Calculated properties

DFT (PBEsol) run on hexagonal NiPdP (#189) finished: volume = 12 Å³ per atom
MACE-MPA-0 (machine-learned potential) run on rhombohedral Pb₅S₂Se₂Te (#160), +2% [0001] uniaxial strain finished: energy relative to the unstrained cell = 1.444 meV/atom, uniaxial stress, positive in tension = 0.769 GPa
WC run on cubic Cu₂TaMg (#225) finished: density of states within about 0.2 eV of the Fermi level = 0.489 states/eV per atom, mean Fermi velocity = 4.825 10⁵ m/s
DFT (r2SCAN) run on cubic NiCo₃Si₈ (#221), (110)-plane biaxial strain: +4.5%, cell clamped out of plane finished: computed band gap = 0.0 eV
DFT (r2SCAN) run on tetragonal NiCoFe (#107) finished: formation energy = 0.0 eV per atom
PET-MAD-S 1.6 (machine-learned potential) run on V3Te4 (P63/m) finished: lowest optical phonon at the zone centre (negative if imaginary) = 44.41 cm⁻¹
DFT (PBEsol) run on hexagonal AlZr₄SiN₂ (#187) finished: elastic constant C33 = 269.1 GPa, elastic constant C44 = 123.7 GPa, Poisson's ratio (Hill average) = 0.250, longitudinal speed of sound in a polycrystal = 7.000 km/s, transverse speed of sound in a polycrystal = 4.043 km/s, elastic Debye temperature = 534.9 K
rVV10 run on trigonal Sn₃TeS₂Se₃ (#156) finished: volume = 27 Å³ per atom
DFT (PBEsol) run on NbPdSi (Pnma) finished: bulk modulus = 214 GPa
DFT (PBEsol) run on orthorhombic Ni₄PdCo (#65), (001) in-plane biaxial strain of +2.25% finished: volume = 11 Å³ per atom
DFT (r2SCAN) run on rhombohedral Au₃La₃SbP₂H₃ (#146), fixed La₃Au₃SbAs₂H₃ cell finished: lowest optical phonon at the zone centre (negative if imaginary) = 47.11 cm⁻¹
DFT (r2SCAN) run on tetragonal MoCrCa₂O₈ (#119) finished: electron effective mass = 2.08 electron masses
DFT (r2SCAN) run on In3GaAs2Bi2 (Pmm2) finished: formation energy = -0.2 eV per atom
M06-2X run on rhombohedral alite (Ca₃SiO₅), +0.5% [0001] uniaxial strain finished: computed smallest direct gap = 7.082 eV
rVV10 run on tetragonal BiLiOSe (#129) finished: formation energy = -1.2 eV per atom
HISS+SOC run on orthorhombic GaAl₂Zn₃Y₃La₃ (#44) finished: volume = 25 Å³ per atom